solid Ti(C10H18P3)2 (C10H18P3 has SMILES CC(C)(C)c1p[p-]c(C(C)(C)C)p1), molecular crystal, space group C2221, 2 formula units per primitive cell, an ordered model of a disordered crystal by r2SCAN-D4//rev-vdW-DF2 (remark: the same calculation in rev-vdW-DF2 missed its lab check on differences between like compounds) -> static sublimation energy (no vibrations) 130.5 kJ/mol, sublimation enthalpy at 298 K (estimated as the static energy minus 2RT) 125.5 kJ/mol, D4 dispersion part of the static sublimation energy 100.0 kJ/mol
the sublimation 1/2 Ga2(C7H17N2)2Cl2H2(s) → GaC7ClH18N2(g) (C7H17N2 has SMILES CN(C)CC(C)(C)C[NH-]), molecular crystal, space group P21/c, 2 formula units per primitive cell by r2SCAN-D4//rev-vdW-DF2 (remark: the same calculation in rev-vdW-DF2 missed its lab check on differences between like compounds) -> static sublimation energy (no vibrations) 124.7 kJ/mol, sublimation enthalpy at 298 K (estimated as the static energy minus 2RT) 119.7 kJ/mol
sublimation 1/2 Ga2(C8H14BO)2(tBu)4(s) → GaBC16H32O(g) (C8H14BO has SMILES [O-]B1C2CCCC1CCC2), molecular crystal, space group P1, 1 formula unit per primitive cell by r2SCAN+rVV10//rev-vdW-DF2 (remark: the same calculation in rev-vdW-DF2 missed its lab check on differences between like compounds) -> static sublimation energy (no vibrations) 185.8 kJ/mol, sublimation enthalpy at 298 K (estimated as the static energy minus 2RT) 180.9 kJ/mol
solid Zn(hmds)2, molecular crystal, space group P21/c, 4 formula units per primitive cell by r2SCAN+rVV10//rev-vdW-DF2 (remark: the same calculation in rev-vdW-DF2 missed its lab check on differences between like compounds) -> static sublimation energy (no vibrations) 114.6 kJ/mol, sublimation enthalpy at 298 K 110.2 kJ/mol